Computed values

According to PBE0-D3(BJ) on r2SCAN+rVV10 geometries, one HF molecule in a-GeS2 (at the limiting aperture of a single model cell, centered 3.3 Å from the closest atom of the undeformed glass, with a nearest contact of 2.70 Å from diffusant H to network S) (remark: not checked against measurements; a learned potential made the glass) has a permeation energy barrier ΔE_perm (top of the easiest pathway through the glass, with the free gas as zero) of -0.21 eV and a diffusion activation energy ED (maximum along the most favourable pathway through the glass, measured from the most stable site) of 0.39 eV.
According to r2SCAN+rVV10, one N2 molecule in a-ZrSiO4 (at one cell's bottleneck, in a ring of 3 Zr, 4 Si and 7 O atoms, centred 1.59 Å from the nearest atom of the undisturbed glass, closest contact N to O 2.41 Å) (remark: not checked against measurements; a learned potential made the glass) has a permeation energy barrier ΔE_perm (top of the easiest pathway through the glass, with the free gas as zero) of 2.57 eV, a diffusion activation energy ED (maximum along the most favourable pathway through the glass, measured from the most stable site) of 2.76 eV and a ZPVE contribution to the permeation energy barrier of 0.06 eV.
At the r2SCAN+rVV10 level, one triplet O2 molecule in Si40O70 model of amorphous SiOₓ with x = 1.75 (remark: not checked against measurements; the glass is a bond-switching model; the search can miss sites where the gas takes an electron or reacts) shows a gas permeation barrier, taken as the maximum insertion energy along the easiest path through the glass with respect to the free gas (median of 5 supercells) of 0.69 eV, a ZPE-corrected Ea for permeation (energy maximum on the lowest-barrier route through the amorphous solid, relative to the free gaseous permeant, median of 5 cells) of 0.74 eV, a median of ETS − E_min for diffusion over 5 cells (TS: highest point of the easiest path through the glass, min: lowest-energy site) of 1.00 eV and a diffusion barrier including zero-point energy, from the lowest-energy site to the top of the easiest path through the glass (median over 5 cells) of 1.03 eV.
According to PBE0-D3(BJ) on r2SCAN+rVV10 geometries, one triplet O2 molecule in a-MgAl2O4 (at one cell's bottleneck, in a ring of 5 Al and 5 O atoms, centred 1.21 Å from the nearest atom of the undisturbed glass, closest contact O to Al 2.15 Å) (remark: not checked against measurements; a learned potential made the glass; bonds of the glass change; the search can miss sites where the gas takes an electron or reacts; for the intact gas, which may also react with the glass; the gas is partly an ion, which semilocal DFT favours; a lower path may be missing) has a permeation energy barrier ΔE_perm (top of the easiest pathway through the glass, with the free gas as zero) of 3.36 eV and a diffusion activation energy ED (maximum along the most favourable pathway through the glass, measured from the most stable site) of 2.79 eV.